Compound & Case & Method & Remark & Result \\
\hline
acid ionization [GaF$_{3}$(H$_{2}$O)$_{3}$](aq) ⇌ H⁺(aq) + [GaF$_{3}$(OH)(H$_{2}$O)$_{2}$]⁻(aq) & - & r²SCAN-D4/SMD//B3LYP-D4 with 12 explicit outer waters & the same calculation in ωB97M-V/SMD missed its lab check; the method's mean absolute error on like measurements is 2.6 log units & pKa at 25 °C 7.9 \\
the aqueous equilibrium [YCl2(H2O)6]⁺ ⇌ [YCl2(OH)(H2O)4] + H2O + H⁺ & - & PBE0-D3(BJ)/SMD//B3LYP-D4 with 12 explicit outer waters & the same calculation in ωB97M-V/SMD missed its lab check; the method's mean absolute error on like measurements is 2.2 log units; a species may have a lower form & pKa at 25 °C 4.7 \\
dissociation C$_{4}$H$_{7}$NO$_{4}$ ⇌ C$_{4}$H$_{6}$NO$_{4}$⁻ + H⁺ in water & ligand, in any protonation state: L-aspartate & r²SCAN-D4/SMD//B3LYP-D4 with 12 explicit outer waters & the method's mean absolute error on like measurements is 2.0 log units & pKa at 25 °C 2.5 \\
the aqueous equilibrium C4H8NO4⁺ ⇌ C4H7NO4 + H⁺ & ligand, in any protonation state: iminodiacetate & ωB97M-V/SMD//B3LYP-D4 with 12 explicit outer waters plus a DLPNO-CCSD(T) correction found without them & the method's mean absolute error on like measurements is 1.0 log units & pKa at 25 °C 1.2 \\
[Ru(C$_{4}$H$_{5}$O$_{6}$)(H$_{2}$O)$_{4}$]²⁺(aq) ⇌ [Ru(C$_{4}$H$_{4}$O$_{6}$)(H$_{2}$O)$_{4}$]⁺(aq) + H⁺(aq) & ligand, in any protonation state: L-tartrate & ωB97M-V/C-PCM//B3LYP-D4 with no outer waters and a literature proton hydration energy & the same calculation in ωB97M-V/SMD missed its lab check & pKa at 25 °C -9.5 \\
the aqueous equilibrium C3H6NO2S⁻ ⇌ C3H5NO2S²⁻ + H⁺ & ligand, in any protonation state: L-cysteinate & r²SCAN-D4/SMD//B3LYP-D4 with no outer waters and a literature proton hydration energy & the same calculation in ωB97M-V/SMD missed its lab check; the method's mean absolute error on like measurements is 3.4 log units & pKa at 25 °C 19.7 \\
acid ionization [GaCl$_{3}$(H$_{2}$O)](aq) ⇌ H⁺(aq) + [GaCl$_{3}$(OH)]⁻(aq) & - & r²SCAN-D4/SMD//B3LYP-D4 with no outer waters and a literature proton hydration energy & the same calculation in ωB97M-V/SMD missed its lab check; the method's mean absolute error on like measurements is 4.0 log units & pKa at 25 °C -2.6 \\
formation of [MoO$_{3}$(C$_{2}$H$_{3}$O$_{2}$)(OH)]²⁻(aq) and H⁺(aq) from [MoO$_{3}$(C$_{2}$H$_{3}$O$_{2}$)(H$_{2}$O)]⁻(aq) & ligand, in any protonation state: acetate & r²SCAN-D4/SMD//B3LYP-D4 with 12 explicit outer waters & the same calculation in ωB97M-V/SMD missed its lab check; the method's mean absolute error on like measurements is 2.6 log units; a species often fell apart among outer waters & pKa at 25 °C 4.5 \\
acid ionization [WOF$_{4}$(H$_{2}$O)](aq) ⇌ H⁺(aq) + [WOF$_{4}$(OH)]⁻(aq) & - & ωB97M-V/C-PCM//B3LYP-D4 with no outer waters and a literature proton hydration energy & the same calculation in ωB97M-V/SMD missed its lab check & pKa at 25 °C -7.8 \\
the aqueous equilibrium [In(C4H4O6)(H2O)4]⁺ ⇌ [In(C4H4O6)(OH)(H2O)2] + H2O + H⁺ & ligand, in any protonation state: L-tartrate & r²SCAN-D4/SMD//B3LYP-D4 with 12 explicit outer waters & the same calculation in ωB97M-V/SMD missed its lab check; the method's mean absolute error on like measurements is 2.6 log units & pKa at 25 °C 0.7 \\
formation of [Sn(OH)$_{6}$]²⁻(aq) and H⁺(aq) from [Sn(OH)$_{5}$(H$_{2}$O)]⁻(aq) & - & r²SCAN-D4/SMD//B3LYP-D4 with 12 explicit outer waters & the same calculation in ωB97M-V/SMD missed its lab check; the method's mean absolute error on like measurements is 2.6 log units & pKa at 25 °C 7.7 \\
acid dissociation [In(OH)$_{3}$(H$_{2}$O)$_{3}$] ⇌ [In(OH)$_{4}$(H$_{2}$O)]⁻ + H$_{2}$O + H⁺ in aqueous solution & - & PBE0-D3(BJ)/SMD//B3LYP-D4 with 12 explicit outer waters & the same calculation in ωB97M-V/SMD missed its lab check; the method's mean absolute error on like measurements is 2.2 log units & pKa at 25 °C 10.4 \\
[In(C$_{2}$H$_{7}$O$_{7}$P$_{2}$)(H$_{2}$O)$_{4}$]²⁺(aq) ⇌ [In(C$_{2}$H$_{6}$O$_{7}$P$_{2}$)(H$_{2}$O)$_{4}$]⁺(aq) + H⁺(aq) & ligand, in any protonation state: 1-hydroxyethane-1,1-diphosphonate & ωB97M-V/C-PCM//B3LYP-D4 with no outer waters and a literature proton hydration energy & the same calculation in ωB97M-V/SMD missed its lab check & pKa at 25 °C -9.4 \\
[Co(C$_{2}$H$_{7}$NO)(H$_{2}$O)$_{4}$]²⁺(aq) ⇌ [Co(C$_{2}$H$_{7}$NO)(OH)(H$_{2}$O)$_{3}$]⁺(aq) + H⁺(aq) & ligand, in any protonation state: ethanolamine & PBE0-D3(BJ)/SMD//B3LYP-D4 with no outer waters and a literature proton hydration energy & the same calculation in ωB97M-V/SMD missed its lab check; the method's mean absolute error on like measurements is 4.1 log units & pKa at 25 °C 11.2 \\
formation of [TaOF$_{3}$(OH)$_{2}$]²⁻(aq) and H⁺(aq) from [TaOF$_{3}$(OH)(H$_{2}$O)]⁻(aq) & - & r²SCAN-D4/SMD//B3LYP-D4 with 12 explicit outer waters & the same calculation in ωB97M-V/SMD missed its lab check; the method's mean absolute error on like measurements is 2.6 log units & pKa at 25 °C 7.3 \\
the aqueous equilibrium [BF(OH)3]⁻ ⇌ [BOF(OH)2]²⁻ + H⁺ & - & r²SCAN-D4/SMD//B3LYP-D4 with no outer waters and a literature proton hydration energy & the same calculation in ωB97M-V/SMD missed its lab check; the method's mean absolute error on like measurements is 4.0 log units & pKa at 25 °C 30.6 \\
formation of [Zn(OH)$_{4}$]²⁻(aq) and H⁺(aq) from [Zn(OH)$_{3}$(H$_{2}$O)]⁻(aq) & - & ωB97M-V/SMD//B3LYP-D4 with 12 explicit outer waters plus a DLPNO-CCSD(T) correction found without them & the same calculation in ωB97M-V/SMD missed its lab check; the method's mean absolute error on like measurements is 1.9 log units & pKa at 25 °C 13.0 \\
the aqueous equilibrium [TiO(H3PO4)(H2O)4]²⁺ ⇌ [TiO(H2PO4)(H2O)4]⁺ + H⁺ & ligand, in any protonation state: phosphate & ωB97M-V/SMD//B3LYP-D4 with 12 explicit outer waters & this method missed its lab check; the method's mean absolute error on like measurements is 1.6 log units & pKa at 25 °C -1.0; standard Gibbs energy of reaction at 25 °C -5.7 kJ/mol \\
formation of neutral [Al(C$_{6}$H$_{5}$O$_{7}$)(H$_{2}$O)$_{3}$] and H⁺ from the [Al(C$_{6}$H$_{6}$O$_{7}$)(H$_{2}$O)$_{3}$]⁺ cation in water & ligand, in any protonation state: citrate & DLPNO-CCSD(T)/CBS//B3LYP-D4 plus ωB97M-V/SMD solvation with no outer waters and a literature proton hydration energy & the same calculation in ωB97M-V/SMD missed its lab check; the method's mean absolute error on like measurements is 4.4 log units & pKa at 25 °C -0.1 \\
formation of [WO$_{4}$]²⁻(aq) and H⁺(aq) from [WO$_{3}$(OH)]⁻(aq) & - & DLPNO-CCSD(T)/CBS//B3LYP-D4 plus ωB97M-V/SMD solvation with no outer waters and a literature proton hydration energy & the same calculation in ωB97M-V/SMD missed its lab check; the method's mean absolute error on like measurements is 4.4 log units & pKa at 25 °C 11.0 \\
aqueous equilibrium [SiF2(OH)3]⁻ ⇌ [SiO2F2]²⁻ + H2O + H⁺ & - & ωB97M-V/SMD//B3LYP-D4 with 12 explicit outer waters & this method missed its lab check; the method's mean absolute error on like measurements is 1.6 log units & pKa at 25 °C 10.8; standard Gibbs energy of reaction at 25 °C 61.6 kJ/mol \\
formation of neutral [NiCl(OH)(H$_{2}$O)$_{4}$] and H⁺ from the [NiCl(H$_{2}$O)$_{5}$]⁺ cation in water & - & PBE0-D3(BJ)/SMD//B3LYP-D4 with no outer waters and a literature proton hydration energy & the same calculation in ωB97M-V/SMD missed its lab check; the method's mean absolute error on like measurements is 4.1 log units & pKa at 25 °C 13.9 \\
the aqueous equilibrium C7H5O3⁻ ⇌ C7H4O3²⁻ + H⁺ & ligand, in any protonation state: salicylate & PBE0-D3(BJ)/SMD//B3LYP-D4 with 12 explicit outer waters & the method's mean absolute error on like measurements is 1.6 log units & pKa at 25 °C 11.3 \\
formation of neutral [Ni(HO$_{2}$)(OH)(H$_{2}$O)$_{4}$] and H⁺ from the [Ni(HO$_{2}$)(H$_{2}$O)$_{5}$]⁺ cation in water & ligand, in any protonation state: peroxide & LC-ωPBE-D3(BJ)/SMD//B3LYP-D4 with no outer waters and a literature proton hydration energy & the same calculation in ωB97M-V/SMD missed its lab check; the method's mean absolute error on like measurements is 4.1 log units & pKa at 25 °C 13.2 \\
C$_{6}$H$_{6}$NO$_{2}$⁺ = C$_{6}$H$_{5}$NO$_{2}$ + H⁺ in aqueous solution & ligand, in any protonation state: picolinate & LC-ωPBE-D3(BJ)/SMD//B3LYP-D4 with no outer waters and a literature proton hydration energy & the same calculation in ωB97M-V/SMD missed its lab check; the method's mean absolute error on like measurements is 3.8 log units & pKa at 25 °C 0.5 \\
C$_{6}$H$_{19}$N$_{4}$⁺ = C$_{6}$H$_{18}$N$_{4}$ + H⁺ in aqueous solution & ligand, in any protonation state: triethylenetetramine & ωB97M-V/SMD//B3LYP-D4 with 12 explicit outer waters & the method's mean absolute error on like measurements is 1.1 log units & pKa at 25 °C 10.2; standard Gibbs energy of reaction at 25 °C 58.2 kJ/mol \\
solution-phase equilibrium [Fe(C$_{4}$H$_{4}$O$_{6}$)(H$_{2}$O)$_{4}$]⁺ ⇄ [Fe(C$_{4}$H$_{3}$O$_{6}$)(H$_{2}$O)$_{3}$] + H⁺ + H$_{2}$O (solvent: water) & ligand, in any protonation state: L-tartrate & r²SCAN-D4/SMD//B3LYP-D4 with 12 explicit outer waters & the same calculation in ωB97M-V/SMD missed its lab check; the method's mean absolute error on like measurements is 2.6 log units & pKa at 25 °C 1.6 \\
the aqueous equilibrium [CdCl2(H2O)4] ⇌ [CdCl2(OH)(H2O)2]⁻ + H2O + H⁺ & - & PBE0-D3(BJ)/SMD//B3LYP-D4 with no outer waters and a literature proton hydration energy & the same calculation in ωB97M-V/SMD missed its lab check; the method's mean absolute error on like measurements is 4.1 log units & pKa at 25 °C 11.7 \\
the aqueous equilibrium C2H4N4 ⇌ C2H3N4⁻ + H⁺ & ligand, in any protonation state: 3-amino-1,2,4-triazole & DLPNO-CCSD(T)/CBS//B3LYP-D4 plus ωB97M-V/SMD solvation with no outer waters and a literature proton hydration energy & the same calculation in ωB97M-V/SMD missed its lab check; the method's mean absolute error on like measurements is 3.2 log units & pKa at 25 °C 15.3 \\
acid ionization [WO$_{2}$F(OH)(H$_{2}$O)$_{2}$](aq) ⇌ H⁺(aq) + [WO$_{2}$F(OH)$_{2}$(H$_{2}$O)]⁻(aq) & - & DLPNO-CCSD(T)/CBS//B3LYP-D4 plus ωB97M-V/SMD solvation with no outer waters and a literature proton hydration energy & the same calculation in ωB97M-V/SMD missed its lab check; the method's mean absolute error on like measurements is 4.4 log units & pKa at 25 °C 4.2 \\
the aqueous equilibrium [Ni(NO3)(H2O)5]⁺ ⇌ [Ni(NO3)(OH)(H2O)4] + H⁺ & ligand, in any protonation state: nitrate & ωB97M-V/SMD//B3LYP-D4 with 12 explicit outer waters & this method missed its lab check; the method's mean absolute error on like measurements is 1.6 log units & pKa at 25 °C 8.4; standard Gibbs energy of reaction at 25 °C 48.0 kJ/mol \\
solution-phase equilibrium [Co(C$_{5}$H$_{7}$O$_{2}$)(H$_{2}$O)$_{4}$]⁺ ⇄ [Co(C$_{5}$H$_{7}$O$_{2}$)(OH)(H$_{2}$O)$_{2}$] + H⁺ + H$_{2}$O (solvent: water) & ligand, in any protonation state: acetylacetonate & PBE0-D3(BJ)/SMD//B3LYP-D4 with no outer waters and a literature proton hydration energy & the same calculation in ωB97M-V/SMD missed its lab check; the method's mean absolute error on like measurements is 4.1 log units & pKa at 25 °C 11.6 \\